Simulation summary

r²SCAN+rVV10 gives C5HBrClN3S (P21/c, no. 14) a 3p-projected electron count per S site in the occupied bands of 3.1, a barycentre of the filled part of the S 3p band referenced to the valence band edge E_v of -4.25 eV, a 4p-projected electron count per Br site in the occupied bands of 5.0, a barycentre of the filled part of the Br 4p band referenced to the valence band edge E_v of -2.19 eV, a 3p-projected electron count per Cl site in the occupied bands of 5.0 and a barycentre of the filled part of the Cl 3p band referenced to the valence band edge E_v of -3.12 eV.
r²SCAN+rVV10 predicts that C15H18N4O3 (P21) has a 2p-projected electron count per N site in the occupied bands of 3.1 and a barycentre of the filled part of the N 2p band referenced to the valence band edge E_v of -5.41 eV.
r²SCAN+rVV10 predicts that PbIn2SnCl6 (lead indium tin chloride) (R3, no. 146) has a 6s-projected electron count per Pb site in the occupied bands of 1.9, a barycentre of the filled part of the Pb 6s band referenced to the valence band edge E_v of -6.77 eV, a 6p-projected electron count per Pb site in the occupied bands of 1.3, a 5s-projected electron count per In site in the occupied bands of 1.9, a barycentre of the filled part of the In 5s band referenced to the valence band edge E_v of -1.93 eV and a 5p-projected electron count per In site in the occupied bands of 0.8.
DFT (r2SCAN) predicts that KNiPaS3 (Cmcm) has a 3p-projected electron count per K site in the occupied bands of 6.0, a barycentre of the filled part of the K 3p band referenced to the valence band edge E_v of -14.45 eV, a 3d-projected electron count per Ni site in the occupied bands of 8.8, a barycentre of the filled part of the Ni 3d band referenced to the valence band edge E_v of -1.24 eV, a 6d-projected electron count per Pa site in the occupied bands of 2.9 and a 5f-projected electron count per Pa site in the occupied bands of 1.7.
DFT (r2SCAN) predicts that In(SeO3)F (P21/m, no. 11) has a 5s-projected electron count per In site in the occupied bands of 0.5, a barycentre of the filled part of the In 5s band referenced to the valence band edge E_v of -5.81 eV, a 5p-projected electron count per In site in the occupied bands of 0.7, a barycentre of the filled part of the In 5p band referenced to the valence band edge E_v of -4.18 eV, a 4p-projected electron count per Se site in the occupied bands of 2.1 and a barycentre of the filled part of the Se 4p band referenced to the valence band edge E_v of -4.77 eV.
DFT (r2SCAN) predicts that Y3CuGa3Si2 (yttrium copper gallium silicide) (P-62m, no. 189) has a 4d-projected electron count per Y site in the occupied bands of 2.2, a mean energy of the filled yttrium 4d states measured from the Fermi level of -2.70 eV, a 3d-projected electron count per Cu site in the occupied bands of 9.7, a mean energy of the filled copper 3d states measured from the Fermi level of -3.71 eV, a 4s-projected electron count per Ga site in the occupied bands of 1.1 and a mean energy of the filled gallium 4s states measured from the Fermi level of -6.72 eV.
DFT (r2SCAN) gives CsNiPu2S4 (cesium nickel plutonium sulfide) (Cmcm, no. 63) a 5p-projected electron count per Cs site in the occupied bands of 6.0, a mean energy of the filled cesium 5p states measured from the Fermi level of -8.90 eV, a 3d-projected electron count per Ni site in the occupied bands of 8.7, a mean energy of the filled nickel 3d states measured from the Fermi level of -1.86 eV, a 6d-projected electron count per Pu site in the occupied bands of 2.1 and a 5f-projected electron count per Pu site in the occupied bands of 5.4.
DFT (r2SCAN) predicts that Ag3PSe4 (Pmn21) has a 4d-projected electron count per Ag site in the occupied bands of 9.8, a barycentre of the filled part of the Ag 4d band referenced to the valence band edge E_v of -3.63 eV, a 3p-projected electron count per P site in the occupied bands of 2.9, a 4p-projected electron count per Se site in the occupied bands of 4.6 and a barycentre of the filled part of the Se 4p band referenced to the valence band edge E_v of -3.05 eV.
DFT (r2SCAN) predicts that the Y-Zr-Fe compound YZrFe10 (Pmmm, no. 47) has a 4d-projected electron count per Y site in the occupied bands of 2.3, a mean energy of the filled yttrium 4d states measured from the Fermi level of -2.21 eV, a 4d-projected electron count per Zr site in the occupied bands of 3.1, a mean energy of the filled zirconium 4d states measured from the Fermi level of -2.33 eV, a 3d-projected electron count per Fe site in the occupied bands of 6.8 and a mean energy of the filled iron 3d states measured from the Fermi level of -2.41 eV.
r²SCAN+rVV10 gives C15H15N3O5S (P-1, no. 2) a 2p-projected electron count per C site in the occupied bands of 2.7, a barycentre of the filled part of the C 2p band referenced to the valence band edge E_v of -4.80 eV, a 1s-projected electron count per H site in the occupied bands of 0.7, a barycentre of the filled part of the H 1s band referenced to the valence band edge E_v of -6.03 eV, a 2p-projected electron count per O site in the occupied bands of 4.7 and a barycentre of the filled part of the O 2p band referenced to the valence band edge E_v of -3.40 eV.
DFT (r2SCAN) gives the Ta-Pd-Ga compound TaPd12Ga3 (P4/mmm, no. 123) a 4p-projected electron count per Ga site in the occupied bands of 1.9 and a mean energy of the filled gallium 4p states measured from the Fermi level of -3.78 eV.
DFT (r2SCAN) predicts that Sc6FeSn2 (P-62m) has a 3d-projected electron count per Sc site in the occupied bands of 1.8, a mean energy of the filled scandium 3d states measured from the Fermi level of -1.34 eV, a 3d-projected electron count per Fe site in the occupied bands of 6.7, a mean energy of the filled iron 3d states measured from the Fermi level of -2.53 eV, a 5s-projected electron count per Sn site in the occupied bands of 1.4 and a mean energy of the filled tin 5s states measured from the Fermi level of -7.63 eV.
DFT (r2SCAN) predicts that MoPd14Cu (P4/mmm) has a 4d-projected electron count per Mo site in the occupied bands of 4.9, a mean energy of the filled molybdenum 4d states measured from the Fermi level of -3.31 eV, a 4d-projected electron count per Pd site in the occupied bands of 9.3, a mean energy of the filled palladium 4d states measured from the Fermi level of -2.73 eV, a 3d-projected electron count per Cu site in the occupied bands of 9.8 and a mean energy of the filled copper 3d states measured from the Fermi level of -2.08 eV.
DFT (r2SCAN) predicts that CuPN2 (I-42d, no. 122) has a 3d-projected electron count per Cu site in the occupied bands of 9.8, a barycentre of the filled part of the Cu 3d band referenced to the valence band edge E_v of -1.24 eV, a 3p-projected electron count per P site in the occupied bands of 1.4, a barycentre of the filled part of the P 3p band referenced to the valence band edge E_v of -8.58 eV, a 2p-projected electron count per N site in the occupied bands of 4.2 and a barycentre of the filled part of the N 2p band referenced to the valence band edge E_v of -5.89 eV.
r²SCAN+U gives KGdCoO3 (potassium gadolinium cobalt oxide) (Cmcm, no. 63) a 3d-projected electron count per Co site in the occupied bands of 7.2, a barycentre of the filled part of the Co 3d band referenced to the valence band edge E_v of -3.35 eV, a 2p-projected electron count per O site in the occupied bands of 5.1 and a barycentre of the filled part of the O 2p band referenced to the valence band edge E_v of -2.74 eV.
r²SCAN+U+rVV10 gives CuFeI4 (I-4) a 3d-projected electron count per Cu site in the occupied bands of 9.8, a barycentre of the filled part of the Cu 3d band referenced to the valence band edge E_v of -1.18 eV, a 3d-projected electron count per Fe site in the occupied bands of 6.1, a barycentre of the filled part of the Fe 3d band referenced to the valence band edge E_v of -5.72 eV, a 5p-projected electron count per I site in the occupied bands of 5.4 and a barycentre of the filled part of the I 5p band referenced to the valence band edge E_v of -2.29 eV.
DFT (r2SCAN) predicts that the Zr-Zn-Bi compound Zr5Zn2Bi (I4/mcm, no. 140) has a 4d-projected electron count per Zr site in the occupied bands of 3.2, a mean energy of the filled zirconium 4d states measured from the Fermi level of -1.51 eV, a 3d-projected electron count per Zn site in the occupied bands of 9.9, a mean energy of the filled zinc 3d states measured from the Fermi level of -7.08 eV, a 6s-projected electron count per Bi site in the occupied bands of 1.6 and a mean energy of the filled bismuth 6s states measured from the Fermi level of -11.90 eV.
r²SCAN+rVV10 gives C13H12N2O2 (P-1) a 2p-projected electron count per N site in the occupied bands of 3.5 and a barycentre of the filled part of the N 2p band referenced to the valence band edge E_v of -3.21 eV.
DFT (r2SCAN) gives Ca2NiZn (P21/m) a 3d-projected electron count per Ni site in the occupied bands of 9.2, a mean energy of the filled nickel 3d states measured from the Fermi level of -1.48 eV, a 3d-projected electron count per Zn site in the occupied bands of 10 and a mean energy of the filled zinc 3d states measured from the Fermi level of -7.41 eV.
DFT (r2SCAN) gives the Zr-Co-Cu compound Zr4Co3Cu (Pmm2, no. 25) a 4d-projected electron count per Zr site in the occupied bands of 3.2, a mean energy of the filled zirconium 4d states measured from the Fermi level of -2.08 eV, a 3d-projected electron count per Co site in the occupied bands of 7.9, a mean energy of the filled cobalt 3d states measured from the Fermi level of -1.93 eV, a 3d-projected electron count per Cu site in the occupied bands of 9.6 and a mean energy of the filled copper 3d states measured from the Fermi level of -3.74 eV.
DFT (r2SCAN) gives Ca2GaN (Cmcm) a 4s-projected electron count per Ga site in the occupied bands of 1.4, a mean energy of the filled gallium 4s states measured from the Fermi level of -5.78 eV, a 4p-projected electron count per Ga site in the occupied bands of 2.4, a mean energy of the filled gallium 4p states measured from the Fermi level of -1.84 eV, a 2p-projected electron count per N site in the occupied bands of 4.8 and a mean energy of the filled nitrogen 2p states measured from the Fermi level of -1.31 eV.
DFT (r2SCAN) gives the Ca-Pt-Ga compound Ca3Pt3Ga8 (Immm, no. 71) a 5d-projected electron count per Pt site in the occupied bands of 9.1, a mean energy of the filled platinum 5d states measured from the Fermi level of -3.52 eV, a 4s-projected electron count per Ga site in the occupied bands of 1.1, a mean energy of the filled gallium 4s states measured from the Fermi level of -6.74 eV, a 4p-projected electron count per Ga site in the occupied bands of 2.4 and a mean energy of the filled gallium 4p states measured from the Fermi level of -3.36 eV.
DFT (r2SCAN) gives ScAu2Si (scandium gold silicide) (Cmcm, no. 63) a 3d-projected electron count per Sc site in the occupied bands of 1.9, a mean energy of the filled scandium 3d states measured from the Fermi level of -2.41 eV, a 5d-projected electron count per Au site in the occupied bands of 9.6, a mean energy of the filled gold 5d states measured from the Fermi level of -5.51 eV, a 3p-projected electron count per Si site in the occupied bands of 3.4 and a mean energy of the filled silicon 3p states measured from the Fermi level of -4.05 eV.
DFT (r2SCAN) predicts that the Pd-Au-In compound Pd6AuIn (C2/m, no. 12) has a 4d-projected electron count per Pd site in the occupied bands of 9.4, a mean energy of the filled palladium 4d states measured from the Fermi level of -2.36 eV, a 5d-projected electron count per Au site in the occupied bands of 9.7, a mean energy of the filled gold 5d states measured from the Fermi level of -4.06 eV, a 5s-projected electron count per In site in the occupied bands of 1.1 and a mean energy of the filled indium 5s states measured from the Fermi level of -6.38 eV.